Simulation summary

(11-20) MnFeNi surface (space group P3m1), slab thickness = 6.1 Å by DFT-LDA (remark: doubtful: it includes the strain energy of another functional's geometry) → surface energy 3.78 J/m2